G0W0@r2SCAN, before the exciton run on ordered K2Cd0.5Zn0.5S2 [I222] finished: theoretical G₀W₀ quasiparticle gap (excitonic effects neglected) = 4.27 eV
r2SCAN+U run on lithium chromium oxide [I41/amd] finished: formation energy per atom = -2.37 eV per atom